Computed values

DFT-r2SCAN gives CdI2-type manganese(II) iodide a calculated density of 4.81 g/cm^3, a decomposition energy ΔEd (compound minus competing phases) of -325 meV/atom and a cohesive energy of 2.74 eV/atom. Measurements on MnI2 (P-3m1) find a density of 5 g/cm³ and a cohesive energy of 2.64 eV per atom (heats of formation).
DFT-r2SCAN predicts that monoclinic RhKF4 (space group C2/c) has a calculated density of 4.26 g/cm^3 and a cohesive energy of 3.90 eV/atom.
DFT-r2SCAN predicts that hexagonal TaHfLuB6 (space group P6/mmm) has a calculated density of 11.22 g/cm^3, a cohesive energy of 7.12 eV/atom and a D(EF) of 0.09 per eV per atom.
DFT-r2SCAN gives monoclinic Ni5Li2H7 (space group C2/m) a calculated density of 5.89 g/cm^3, a cohesive energy of 3.21 eV/atom and a D(EF) of 0.25 per eV per atom.